Q: What does HISS give for interstitial O near the interface of amorphous SiO2 on amorphous InGaZnO4 (1.6 Å into the amorphous SiO2 from interface 2, bonded to 2 O at charge +2, bonded to 2 Si at charge -2) (remark: one site in one model; a metastable level in HSE06; the defect moves or rebonds away from this site; not converged with the cell's size; the same calculation in HSE06 missed its lab check)?
A: The transition level above valence band of amorphous InGaZnO4 (0/-1) is 3.19 eV and the transition level above valence band of amorphous InGaZnO4 (-1/-2) is 2.35 eV.